* HfZr3STe7 (P3m1, trigonal), neutral Zr vacancy (site 2 of 3), supercell size: 48 atoms, reference: pure elements: rVV10 defect formation enthalpy ΔHf 4.35 eV
* Sr2MgZn4Si3 (P-4m2, tetragonal), neutral Sr vacancy, supercell size: 30 atoms, reference: pure elements: r²SCAN+SOC (remark: doubtful: it includes the strain energy of another functional's geometry) defect formation enthalpy ΔHf 3.20 eV
* InGaS2 (P63mc, hexagonal), neutral In antisite on the Ga site, supercell size: 32 atoms, reference: pure elements: r2SCAN (remark: doubtful: it includes the strain energy of another functional's geometry) defect formation enthalpy ΔHf 0.11 eV
* BaInAuGe2 (I4mm), neutral Au vacancy, 25-atom cell, from the pure elements: PBEsol defect formation enthalpy ΔHf 1.73 eV
* RbEuO2 (R-3m, rhombohedral), neutral Eu vacancy, supercell size: 28 atoms, reference: pure elements: PET-OMat-S (machine-learned potential) defect formation enthalpy ΔHf 8.46 eV
* Sr2LaTaO6 (P21/c, monoclinic), neutral O vacancy (site 1 of 3), supercell size: 40 atoms, reference: pure elements: HSE06 (remark: doubtful: it includes the strain energy of another functional's geometry) defect formation enthalpy ΔHf 6.64 eV
* Zr4NiSi4 (C2/m, monoclinic), neutral Si vacancy (9-fold site), supercell size: 27 atoms, reference: pure elements: HSE06 (remark: doubtful: it includes the strain energy of another functional's geometry) defect formation enthalpy ΔHf 3.33 eV
* Ba4CaF10 (I4/m, tetragonal), neutral F vacancy (7-fold site), supercell size: 30 atoms, reference: pure elements: r2SCAN defect formation enthalpy ΔHf 6.73 eV